Calculated properties

formula & space group & case & theory & remark & result \\
\hline
Au2CrO2 & No. 164 & +1% biaxial strain parallel to (0001), zero out-of-plane strain & MS-PBEl & - & spin polarisation near the Fermi level 84.77 %; highest spin magnetic moment among all atomic sites 2.696 μ_B \\
AuBe5-type ZrNi5 & No. 216 & - & r2SCAN+rVV10 & - & spin polarisation near the Fermi level -53.83 %; highest spin magnetic moment among all atomic sites 0.659 μ_B \\
Re2SSeTe2 & No. 156 & - & r2SCAN+D3(BJ) & doubtful & spin polarisation near the Fermi level 48.31 % \\
Ba2RuSnO6 & No. 123 & - & TASK & doubtful & spin polarisation near the Fermi level -79.61 %; highest spin magnetic moment among all atomic sites 1.565 μ_B \\
BaIrPdO6 & No. 149 & under biaxial strain of -1.6% in the (0001) plane & DFT-PBEsol & - & spin polarisation near the Fermi level 7.24 %; highest spin magnetic moment among all atomic sites 1.042 μ_B; ΔE vs. the undeformed cell 4.171 meV/atom; average in-plane stress (tensile positive) -3.048 GPa \\
Ag3PdNi & P2/m & at 4 GPa & DFT-PBEsol & doubtful & spin polarisation near the Fermi level -11.43 %; highest spin magnetic moment among all atomic sites 0.134 μ_B \\
LiBa2TiO6 & No. 225 & - & DFT-PBEsol & - & spin polarisation near the Fermi level -99.09 %; G_VRH 24.90 GPa; Hill Young's modulus EH 68.27 GPa; elastic constant C11 121.9 GPa; elastic constant C12 71.60 GPa; elastic constant C44 24.72 GPa \\
MnGa2Sn6 & No. 189 & - & HSE12 & not the ground state; doubtful & spin polarisation near the Fermi level -15.07 % \\
InNbCu4 & No. 216 & - & DFT-r2SCAN & - & spin polarisation near the Fermi level 75.18 % \\
TiV2CN2 & No. 156 & - & DFT-r2SCAN & - & spin polarisation near the Fermi level -28.81 %; highest spin magnetic moment among all atomic sites 0.513 μ_B \\
corundum-type vanadium sesquioxide & No. 167 & +1.6% uniaxial strain parallel to [0001] & DFT-PBEsol & doubtful: two programs disagree under PBEsol & spin polarisation near the Fermi level -0.80 % \\
Nb2Rh2BiSb & No. 115 & - & DFT-r2SCAN & - & spin polarisation near the Fermi level 65.85 %; maximum phonon frequency at Γ (simulation cell) 221.7 1/cm; ΔH_mix relative to NbRhSb (F-43m) and NbRhBi (F-43m) -7.660 meV/atom \\
Mn2CoSn & No. 216 & under biaxial strain of -1% in the (111) plane & AM05 & doubtful: the run may have ended in a false, metastable or unconverged electronic or spin state & spin polarisation near the Fermi level -59.34 %; highest spin magnetic moment among all atomic sites 3.216 μ_B \\
ErFe2Si2 & No. 139 & under biaxial strain of +2% in the (001) plane & DFT-r2SCAN & - & spin polarisation near the Fermi level -57.91 %; highest spin magnetic moment among all atomic sites 2.869 μ_B \\
VReS3Se & No. 156 & at the lattice parameters of WReS3Se & vdW-DF2 & - & spin polarisation near the Fermi level -3.62 %; highest spin magnetic moment among all atomic sites 1.014 μ_B \\
EuZn2GaSi & No. 107 & - & DFT-PBEsol & - & spin polarisation near the Fermi level 76.93 %; G_VRH 54.78 GPa; Hill Young's modulus EH 133.0 GPa; elastic constant C11 140.3 GPa; elastic constant C12 32.36 GPa; elastic constant C13 51.85 GPa \\